Simulation summary

1. β-trigermanium tetranitride in P6₃/m: PBEsol volume 12.4 Å³/atom